Computed values

Hf2SnSiO8 [Cmm2] was studied in MACE-MPA-0 (machine-learned potential), where its lowest zone-center optical phonon frequency (negative if imaginary) equals 99.76 1/cm.
magnesium mercury sulfide (MgHgS2) [R3m] (at p = 4 GPa) was studied in PBEsol, where its lowest zone-center optical phonon frequency (negative if imaginary) equals 30.99 1/cm, its mean κ_lat (T = 300 K) equals 1.615 W m-1 K-1, its lattice contribution to the thermal conductivity normal to the c axis at room temperature equals 2.151 W m-1 K-1, its c-axis lattice thermal conductivity at room temperature equals 0.542 W m-1 K-1 and its lattice thermal conductivity (κxx + κyy + κzz)/3 at room temperature with one isotope per element equals 1.625 W m-1 K-1.
intermetallic Pb7Sn3 [C2/m] (at the lattice parameters of In7Sn3) was studied in r²SCAN, where its lowest zone-center optical phonon frequency (negative if imaginary) equals 16.01 1/cm.
strontium hafnium oxide (SrHfO3) [Cmcm] (+1.5% (001) biaxial strain) was studied in PBEsol, where its lowest zone-center optical phonon frequency (negative if imaginary) equals 46.00 1/cm, its average ε∞ equals 4.412 and its n∞ (orientational average) equals 2.101.